compound; space group; case; experimental value; theory; remark; result
ZnPd3O7; R-3; -; -; r²SCAN; -; magnetization M 0.0 Bohr magnetons per atom
K2TlGaSn4; Cc; temperature: 600, bands: hse06, carriers: holes, doping: 19; -; strained cells' stresses (r²SCAN); -; longitudinal modulus CL as entered in AMSET 66 GPa
AcAl₂LaO₆ (110) surface; P4/mmm, tetragonal; different surface termination; -; r²SCAN; may be polar; γ_surf 4.4 J/m^2
YNiO₃ (yttrium nickelate); Pbcm, orthorhombic; -; -; r²SCAN; the magnetic order is undecided; magnetization M 0.0 Bohr magnetons per atom
Li2IrAs; F-43m; -; -; r²SCAN; -; cell volume per atom 13 A^3/atom
Tb4FeCr3O12; P-1; -; -; r²SCAN+rVV10; -; cell volume per atom 11 A^3/atom
KNbSe₂; Cm, monoclinic; -; -; r²SCAN+rVV10; -; "modulus of rigidity 33 GPa; elastic modulus (E) 84 GPa"
Bi₂CCa₆; Fm3̄m, cubic; temperature: 900, bands: hse06, carriers: electrons, doping: 19; -; strained cells' stresses (r²SCAN); -; longitudinal modulus CL as entered in AMSET 76 GPa
S₃Sb₂Sn₂Te₂; P3̄m1, trigonal; -; -; HSE06+D3; without spin-orbit coupling; calculated energy band gap 0.0 eV
Ca2LaNdO4; Imma; (001) surface; -; r²SCAN; -; γ_surf 0.8 J/m^2
Nb₅P₃; I4/mcm, tetragonal; -; -; PBEsol; -; bulk modulus 221 GPa
LuMg₆NaS₈; R3m, rhombohedral; -; -; r²SCAN; -; "r2SCAN-BTE κl ∥ a at 300 K 11.01 W m-1 K-1; κ_lat,b (300 K, BTE, r2SCAN) 11.01 W m-1 K-1; κph ∥ c (300 K, BTE, r2SCAN) 1.86 W m-1 K-1; phonon mean-free-path at a normalised accumulated thermal conductivity of 0.5 at 300 K (Peierls–Boltzmann equation, r²SCAN) 27.4 nm; r2SCAN-BTE orientationally averaged lattice thermal conductivity at 300 K in the isotopically pure limit 8.22 W m-1 K-1; four-phonon contribution to the total scattering rate of heat-carrying phonons at 300 K (BTE, r2SCAN) 15.6 %"
Al₂BiLaMo₂O₁₂; Pc, monoclinic; -; -; r²SCAN+U; with spin-orbit coupling; energy above the lowest-energy combination of other phases 51 meV/atom
NaInSb2; P-421m; temperature: 600, bands: hse06, carriers: holes, doping: 19; -; phonons at Γ and the response to a field (r²SCAN+rVV10); -; "static dielectric constant εs (AMSET input) 17.8; effective phonon energy for polar optical scattering 15 meV"
CsTl3Sn4S6; P-1; (-221) surface; -; r²SCAN+rVV10; -; γ_surf 0.3 J/m^2
As₄CaCuLuZn₃; P3m1, trigonal; temperature: 300; -; r²SCAN; -; "largest eigenvalue of κ_lat (r2SCAN, phonon BTE, T = 300 K) 3.37 W m-1 K-1; r2SCAN-BTE orientationally averaged lattice thermal conductivity at 300 K in the isotopically pure limit 2.72 W m-1 K-1; four-phonon contribution to the total scattering rate of heat-carrying phonons at 300 K (BTE, r2SCAN) 13.1 %; phonon mean-free-path at a normalised accumulated thermal conductivity of 0.5 at 300 K (Peierls–Boltzmann equation, r²SCAN) 34.6 nm; r2SCAN-BTE κl ∥ a at 300 K 3.37 W m-1 K-1; κ_lat,b (300 K, BTE, r2SCAN) 3.37 W m-1 K-1"
LaSi₂ (lanthanum disilicide); P6/mmm, hexagonal; -; LaSi2 (C_c): superconducting temperature 2.3 K; isotropic Eliashberg theory in PBEsol; -; superconducting Tc within the isotropic approximation to Eliashberg theory 10.2 K
CaLa₂S₂Si₂; R3̄m, rhombohedral; -; -; r²SCAN; -; cell volume per atom 23 A^3/atom
Cd₂OSc₂; P3̄m1, trigonal; -; -; r²SCAN+rVV10; -; highest nuclear quadrupole resonance frequency of ⁴⁵Sc 1.88 MHz
CaIrSi; Pnma; (101) surface; -; r²SCAN; -; γ_surf 0.8 J/m^2
As₂Rb₂Ru; Fd3̄m, cubic; -; -; r²SCAN; -; "calculated density 4.51 g/cc; E_coh 2.84 eV atom⁻¹; DOS(EF) 0.774 per eV per atom"
Bi₃LaSr₃; C2, monoclinic; -; -; HSE06; -; calculated direct band gap 0.91 eV
NaS₂Th; R3̄m, rhombohedral; -; -; r²SCAN+rVV10; -; cell volume per atom 23 A^3/atom
alpha-sodium metaaluminate; -; -; -; r²SCAN; without LO-TO splitting; highest Γ-point phonon frequency 684 1/cm